DFT results

Task: estimate the WC result for Ta3NbCo8Ga4 (Pm-3m) (remark: doubtful: it includes the strain energy of another functional's geometry).
Answer: energy of mixing from TaCo2Ga and NbCo2Ga in the Fm-3m structure -0.382 meV/atom